First-principles data

formula	case	theory	remark	distance of closest approach r<sub>0</sub> at E = 30 eV [Å]	distance of closest approach r<sub>0</sub> at E = 100 eV [Å]
two-atom system of uncharged Na and W in free space	lowest electronic state found, head-on collision, by centre-of-mass energy	scalar-relativistic MP2	not checked against measurements; lacks spin-orbit coupling, which matters here	1.282	0.986